First-principles data

| formula | symmetry | system | theory | DOS within ~0.4 eV of E_F [states/eV per atom] |
|---|---|---|---|---|
| TaSi2 | P3212 | Mg substituting for Ta, 1 in 9 | r2SCAN+rVV10 | 0.259 |